{"formula": "rutile TiO2 with 4 Ta for Ti and 1 Ti vacancy in 16 formula units", "case": "lowest arrangement found, stress-free, space group F222, the ideal rutile cell's axes a ≤ b", "xc": "PBEsol on r2SCAN+rVV10 geometries", "remark": "not checked against measurements; the rutile cell can't hold a distortion that may lower it", "a-axis Born effective charge averaged over the Ti atoms [e]": 5.93, "mean titanium dynamical effective charge along the b axis [e]": 5.93, "average Born effective charge of Ti along the c axis [e]": 7.32, "a-axis Born effective charge averaged over the Ta atoms [e]": 7.66, "mean tantalum dynamical effective charge along the b axis [e]": 7.66, "average Born effective charge of Ta along the c axis [e]": 7.61}
{"formula": "rutile-type TiO2 with 1 Hf substituted for Ti per 8 formula units", "case": "(101) film clamped to the lattice of IrO2, space group P-1, the ideal rutile cell's axes", "xc": "PBEsol on r2SCAN+rVV10 geometries", "remark": "not checked against measurements; for one orientation of the dopants", "a-axis Born effective charge averaged over the Ti atoms [e]": 6.36, "mean titanium dynamical effective charge along the b axis [e]": 6.02, "average Born effective charge of Ti along the c axis [e]": 7.37, "a-axis Born effective charge averaged over the Hf atoms [e]": 6.13, "mean hafnium dynamical effective charge along the b axis [e]": 5.77, "average Born effective charge of Hf along the c axis [e]": 7.03}
{"formula": "Ca-substituted perovskite BaTiO3 (4 Ca on Ba sites per 8 formula units)", "case": "one quasi-random cell, stress-free, space group Pmm2, pseudocubic axes a ≤ b ≤ c", "xc": "PBEsol on r2SCAN+rVV10 geometries", "remark": "not checked against measurements", "a-axis Born effective charge averaged over the Ti atoms [e]": 6.70, "mean titanium dynamical effective charge along the b axis [e]": 6.67, "average Born effective charge of Ti along the c axis [e]": 5.11, "a-axis Born effective charge averaged over the O atoms [e]": -3.10, "mean oxygen dynamical effective charge along the b axis [e]": -3.10, "average Born effective charge of O along the c axis [e]": -2.63}
{"formula": "rutile TiO2 supercell (8 formula units) with 1 Ga and 1 Sb substituting for Ti atoms", "case": "lowest arrangement found, stress-free, space group Imm2, the ideal rutile cell's axes a ≤ b", "xc": "PBEsol on r2SCAN+rVV10 geometries", "remark": "not checked against measurements", "a-axis Born effective charge averaged over the Ti atoms [e]": 5.83, "mean titanium dynamical effective charge along the b axis [e]": 5.83, "average Born effective charge of Ti along the c axis [e]": 7.17, "a-axis Born effective charge averaged over the Sb atoms [e]": 5.84, "mean antimony dynamical effective charge along the b axis [e]": 5.84, "average Born effective charge of Sb along the c axis [e]": 5.28}
{"formula": "TiO2 with a rutile-type crystal structure", "case": "(111) film at +1% biaxial strain, space group C2/c, the ideal rutile cell's axes a ≤ b", "xc": "PBEsol on r2SCAN+rVV10 geometries", "remark": "not checked against measurements; its symmetry isn't settled", "a-axis Born effective charge averaged over the Ti atoms [e]": 6.12, "mean titanium dynamical effective charge along the b axis [e]": 6.12, "average Born effective charge of Ti along the c axis [e]": 7.63, "a-axis Born effective charge averaged over the O atoms [e]": -3.06, "mean oxygen dynamical effective charge along the b axis [e]": -3.06, "average Born effective charge of O along the c axis [e]": -3.82}
{"formula": "TiO2 with a rutile-type crystal structure", "case": "(001) film strained 50% of the way to the lattice of SnO2, space group I-4, the ideal rutile cell's axes a ≤ b", "xc": "PBEsol on r2SCAN+rVV10 geometries", "remark": "not checked against measurements; its symmetry isn't settled", "a-axis Born effective charge averaged over the Ti atoms [e]": 5.86, "mean titanium dynamical effective charge along the b axis [e]": 5.86, "average Born effective charge of Ti along the c axis [e]": 7.60, "a-axis Born effective charge averaged over the O atoms [e]": -2.93, "mean oxygen dynamical effective charge along the b axis [e]": -2.93, "average Born effective charge of O along the c axis [e]": -3.80}
{"formula": "rutile TiO2 with 2 Ti replaced by La and 1 oxygen vacancy in a supercell of 8 formula units", "case": "lowest arrangement found, (001) film at +2% biaxial strain, space group P1, the ideal rutile cell's axes a ≤ b", "xc": "PBEsol on r2SCAN+rVV10 geometries", "remark": "not checked against measurements; the rutile cell is partly reconstructed", "a-axis Born effective charge averaged over the Ti atoms [e]": 4.71, "mean titanium dynamical effective charge along the b axis [e]": 4.81, "average Born effective charge of Ti along the c axis [e]": 5.70, "a-axis Born effective charge averaged over the La atoms [e]": 4.17, "mean lanthanum dynamical effective charge along the b axis [e]": 4.43, "average Born effective charge of La along the c axis [e]": 4.55}
{"formula": "(Mg, La) co-substituted perovskite SrTiO3 (1 Mg on Ti sites and 2 La on Sr sites per 8 formula units)", "case": "lowest arrangement found, stress-free, space group P1, pseudocubic axes a ≤ b ≤ c", "xc": "PBEsol on r2SCAN+rVV10 geometries", "remark": "not checked against measurements", "a-axis Born effective charge averaged over the Ti atoms [e]": 6.59, "mean titanium dynamical effective charge along the b axis [e]": 6.53, "average Born effective charge of Ti along the c axis [e]": 6.55, "a-axis Born effective charge averaged over the Mg atoms [e]": 2.57, "mean magnesium dynamical effective charge along the b axis [e]": 2.59, "average Born effective charge of Mg along the c axis [e]": 2.60}
{"formula": "anatase TiO2 with 2 Al for Ti and 1 O vacancy in 16 formula units", "case": "one quasi-random cell, stress-free, space group P1, the ideal anatase cell's axes a ≤ b", "xc": "PBEsol on r2SCAN+rVV10 geometries", "remark": "not checked against measurements", "a-axis Born effective charge averaged over the Ti atoms [e]": 6.25, "mean titanium dynamical effective charge along the b axis [e]": 5.92, "average Born effective charge of Ti along the c axis [e]": 5.41, "a-axis Born effective charge averaged over the Al atoms [e]": 3.69, "mean aluminum dynamical effective charge along the b axis [e]": 3.12, "average Born effective charge of Al along the c axis [e]": 3.49}
{"formula": "SrTiO3 perovskite with 2 In on Ti sites and 1 oxygen vacancy per 4 f.u.", "case": "lowest arrangement found, stress-free, space group Cm, pseudocubic axes a ≤ b ≤ c", "xc": "PBEsol on r2SCAN+rVV10 geometries", "remark": "not checked against measurements", "a-axis Born effective charge averaged over the Ti atoms [e]": 4.91, "mean titanium dynamical effective charge along the b axis [e]": 4.50, "average Born effective charge of Ti along the c axis [e]": 4.99, "a-axis Born effective charge averaged over the O atoms [e]": -2.51, "mean oxygen dynamical effective charge along the b axis [e]": -2.33, "average Born effective charge of O along the c axis [e]": -2.42}
{"formula": "TiO2 with a rutile-type crystal structure", "case": "(001) film strained 25% of the way to the lattice of MoO2, space group I212121, the ideal rutile cell's axes a ≤ b", "xc": "PBEsol on r2SCAN+rVV10 geometries", "remark": "not checked against measurements; its symmetry isn't settled", "a-axis Born effective charge averaged over the Ti atoms [e]": 5.95, "mean titanium dynamical effective charge along the b axis [e]": 5.95, "average Born effective charge of Ti along the c axis [e]": 7.62, "a-axis Born effective charge averaged over the O atoms [e]": -2.98, "mean oxygen dynamical effective charge along the b axis [e]": -2.98, "average Born effective charge of O along the c axis [e]": -3.81}
{"formula": "anatase TiO2 supercell of 16 formula units with 1 Ba substituting for Ti and 2 F for O", "case": "lowest arrangement found, stress-free, space group P-4m2, the ideal anatase cell's axes a ≤ b", "xc": "PBEsol on r2SCAN+rVV10 geometries", "remark": "not checked against measurements", "a-axis Born effective charge averaged over the Ti atoms [e]": 6.30, "mean titanium dynamical effective charge along the b axis [e]": 6.30, "average Born effective charge of Ti along the c axis [e]": 5.61, "a-axis Born effective charge averaged over the Ba atoms [e]": 2.70, "mean barium dynamical effective charge along the b axis [e]": 2.70, "average Born effective charge of Ba along the c axis [e]": 3.21}
{"formula": "Zr-substituted perovskite SrTiO3 (7 Zr on Ti sites per 8 formula units)", "case": "one quasi-random cell, stress-free, space group P-1, pseudocubic axes a ≤ b ≤ c", "xc": "PBEsol on r2SCAN+rVV10 geometries", "remark": "not checked against measurements", "a-axis Born effective charge averaged over the Ti atoms [e]": 6.41, "mean titanium dynamical effective charge along the b axis [e]": 6.32, "average Born effective charge of Ti along the c axis [e]": 6.43, "a-axis Born effective charge averaged over the O atoms [e]": -2.85, "mean oxygen dynamical effective charge along the b axis [e]": -2.86, "average Born effective charge of O along the c axis [e]": -2.87}
{"formula": "rutile TiO2 supercell (8 formula units) with 1 Al and 1 V substituting for Ti atoms", "case": "lowest arrangement found, stress-free, space group P1, the ideal rutile cell's axes a ≤ b", "xc": "PBEsol on r2SCAN+rVV10 geometries", "remark": "not checked against measurements", "a-axis Born effective charge averaged over the Ti atoms [e]": 5.66, "mean titanium dynamical effective charge along the b axis [e]": 5.62, "average Born effective charge of Ti along the c axis [e]": 6.92, "a-axis Born effective charge averaged over the V atoms [e]": 5.34, "mean vanadium dynamical effective charge along the b axis [e]": 6.37, "average Born effective charge of V along the c axis [e]": 6.12}
{"formula": "anatase-structured TiO2–ZrO2 ordered as a (100) superlattice", "case": "2 and 1 cation planes in turn, stress-free, space group C2/m, the ideal anatase cell's axes", "xc": "PBEsol on r2SCAN+rVV10 geometries", "remark": "not checked against measurements", "a-axis Born effective charge averaged over the Ti atoms [e]": 6.24, "mean titanium dynamical effective charge along the b axis [e]": 6.28, "average Born effective charge of Ti along the c axis [e]": 5.67, "a-axis Born effective charge averaged over the Zr atoms [e]": 6.19, "mean zirconium dynamical effective charge along the b axis [e]": 5.62, "average Born effective charge of Zr along the c axis [e]": 5.23}
{"formula": "rutile TiO2/SiO2 (110) superlattice", "case": "3 and 1 cation planes in turn, stress-free, space group Pmma, the ideal rutile cell's axes a ≤ b", "xc": "PBEsol on r2SCAN+rVV10 geometries", "remark": "not checked against measurements; functionals give different space groups", "a-axis Born effective charge averaged over the Ti atoms [e]": 5.67, "mean titanium dynamical effective charge along the b axis [e]": 5.67, "average Born effective charge of Ti along the c axis [e]": 7.66, "a-axis Born effective charge averaged over the Si atoms [e]": 4.87, "mean silicon dynamical effective charge along the b axis [e]": 4.87, "average Born effective charge of Si along the c axis [e]": 4.28}